In the lab, Re (P63/mmc) at ambient pressure shows a shear modulus of 176 GPa (polycrystal, 293 K) and a C13 of 206 GPa (single crystal, 298 K, adiabatic). In the lab, Re (hcp, P63/mmc) at ambient pressure shows a Young's modulus of 460 GPa (293 K). In the lab, Re (hexagonal, P63/mmc) at ambient pressure shows a C11 of 644.5 GPa (single crystal, 293 K, ultrasonic), a C12 of 277 GPa (single crystal, 293 K, ultrasonic) and a C33 of 683.5 GPa (single crystal, 298 K). PET-OMAD-S (machine-learned potential) predicts that hexagonal close-packed Re (under 8 GPa pressure) has a Hill-averaged shear modulus GH of 146.8 GPa, a modulus of elasticity (Hill average) of 388.1 GPa, an elastic constant C11 of 557.1 GPa, an elastic constant C12 of 262.8 GPa, an elastic constant C13 of 266.6 GPa and an elastic constant C33 of 567.0 GPa.
Experiment gives ZnF2 (P42/mnm) a band gap of 7.0 eV. LAK gives tetragonal ZnF2 a computed smallest valence-to-conduction band gap at the same k-point of 4.278 eV.